Compound & Space group & System & Functional & Remark & Result \\
\hline
Hf2PtAl3 & Cmmm & on the lattice of Ti2PtAl3 & HSE06 & - & DOS near E_F (about ±0.2 eV) 0.395 states/eV per atom \\
Ga2Al2Te3O3 & Cm & - & rVV10 & doubtful & DOS near E_F (about ±0.2 eV) 0.276 states/eV per atom \\
SrZn2Bi2 & P-3m1 & - & BEEF-vdW & - & DOS near E_F (about ±0.2 eV) 0.101 states/eV per atom \\
Ta3Nb5Pt2 & Amm2 & under +3.6% shear between [010] and [100] & HISS & - & DOS near E_F (about ±0.2 eV) 0.767 states/eV per atom; total energy per atom referenced to zero strain 3.554 meV/atom; shearing stress 1.999 GPa \\
Y2Ni2Te & P-6m2 & - & GGA-PBEsol & - & DOS near E_F (about ±0.2 eV) 1.197 states/eV per atom; arithmetic mean of the Voigt and Reuss shear moduli 28.36 GPa; Hill-averaged Young's modulus 76.62 GPa; elastic modulus C11 119.9 GPa; elastic modulus C12 68.77 GPa; elastic modulus C13 64.42 GPa \\
Rh3Al & P63/mmc & - & LDA & - & DOS near E_F (about ±0.2 eV) 0.756 states/eV per atom \\
PdCuGa2 & P4/mmm & - & rMS-RPBEl & doubtful: it relaxed to a cell whose proportions differ from the given one's by over 8% & DOS near E_F (about ±0.2 eV) 0.220 states/eV per atom; average Fermi velocity 10.62 10⁵ m/s \\
BaPtGa2 & R-3m & - & r²SCAN & - & DOS near E_F (about ±0.2 eV) 0.751 states/eV per atom; average Fermi velocity 4.644 10⁵ m/s; direction-averaged Drude plasma frequency 4.882 eV; ħω_p,ab 5.673 eV; intraband plasma energy for polarisation parallel to the c axis 2.672 eV; ρ × λ (directional average) 12.26 10⁻¹⁶ Ω m² \\